Computed values

Compound	Space group	Case	Method	Result
tetragonal Ga2Ti6N	P4/mmm	point defect Ga_Ti⁰ (14-fold site), 36-atom cell	r2SCAN	mean density of states in a window of roughly ±0.4 eV centred on EF 0.961 states/eV per atom
cubic Os4BaSb12	Im-3	point defect Sb_Os⁰, 34-atom cell	r2SCAN	average outward relaxation of the first-neighbor shell around the defect 0.265 Å; maximum displacement of a host atom from its unrelaxed position 0.276 Å
NbNiAl2	I-4m2	Cd substituting for Al (site 2 of 2), 25% Cd	PBEsol	mean density of states in a window of roughly ±0.4 eV centred on EF 0.737 states/eV per atom
TiZrHf3Se9Cl	-	2D sheet, middle pair	r2SCAN	work function Φ 4.9 eV